We ran TPSS on Sb4O7 [P-1, No. 2] (remark: doubtful: it includes the strain energy of another functional's geometry) and found that its heat of formation is -1.39 eV atom⁻¹.

When a freestanding sheet of MnGeS4 [C2/m, No. 12] (1 layer) is calculated with DFT (LDA) (remark: doubtful: it includes the strain energy of another functional's geometry), the heat of formation is -0.43 eV atom⁻¹.

We ran r2SCAN-L on Ta7NbC8 [R-3m] (remark: doubtful: it includes the strain energy of another functional's geometry) and found that its heat of formation is -0.68 eV atom⁻¹.

We ran PET-OMAD-S (machine-learned potential) on Ga2AlAg3S6 [P31m, No. 157] and found that its heat of formation is -0.52 eV atom⁻¹.